Calculated properties

formula	symmetry	system	method	remark	result
ferroelectric orthorhombic HfO2	-	complex formed by a carbon atom occupying an oxygen lattice site and a lanthanum atom occupying a hafnium lattice site (C_O–La_Hf), charge 0, spin 1/2, on the O site with 4 Hf at a mean 2.18 Å, about C1 symmetry, nucleus: La with 7 O at 2.28 to 2.77 Å and 1 C at 2.58 Å, part of the defect, 2.58 Å from the atom with the most spin	DD-PBE0 on HSE06 geometries	the electron may be partly the host's own	net spin on the atom (in its Voronoi cell) 0.017 electrons
4H-SiC	-	complex formed by a boron atom occupying a carbon lattice site and a scandium atom occupying a silicon lattice site (B_C–Sc_Si), 4H polytype, charge -1, spin 1/2, on the hexagonal site of C and the quasi-cubic site of Si, about Cs symmetry, nucleus: Si with 4 C at 1.86 to 1.89 Å, 4.52 Å from the atom with the most spin, mean of 2 alike	r2SCAN on HSE06 geometries	-	net spin on the atom (in its Voronoi cell) 0.012 electrons
Si	-	complex formed by substitutional bismuth and a monovacancy (Bi_Si–V_Si), charge -1, spin 1, about C3v symmetry, nucleus: Si with 3 Si at 2.34 Å and 1 Bi at 2.71 Å, 4.51 Å from the atom with the most spin, mean of 3 alike	HSE06	-	net spin on the atom (in its Voronoi cell) 0.051 electrons; net s spin on the atom (in its PAW sphere) 0.004 electrons; net p spin on the atom (in its PAW sphere) 0.021 electrons
HfZrO4	Pc	Sc on Hf's site next to interstitial H, polar orthorhombic phase, Hf and Zr in alternate (001) planes, charge +1, spin 1/2, about C1 symmetry, nucleus: Hf with 7 O at 2.02 to 2.26 Å, 2.26 Å from the atom with the most spin	DD-PBE0 on HSE06 geometries	-	net spin on the atom (in its Voronoi cell) -0.012 electrons